{"compound": "unsaturated bond on a Si atom bonded to three O atoms, close to the interface of SiO2 on Si0.5Ge0.5(001) strained to match Si", "system": "3.6 Å into the amorphous SiO2 from interface 2, total charge 0, reaction: Si-H + HF → Si-F + H2", "method": "HISS", "remark": "one path at one site in one model; the reactants have a lower arrangement; not checked against measurements", "initial state (IS) energy with the noninteracting neutral passivated defect and HF gas molecule as the reference [eV]": 0.20}
{"compound": "Ge_2O≡Ge dangling bond near the Ge(001)/Al2O3 interface", "system": "0.3 Å into the Ge from interface 2, the lower (001) face of Ge against Al2O3, total charge 0, reaction: Ge-H + HF → Ge-F + H2", "method": "HSE06", "remark": "one path at one site in one model; the reactants have a lower arrangement; not checked against measurements", "initial state (IS) energy with the noninteracting neutral passivated defect and HF gas molecule as the reference [eV]": 0.35}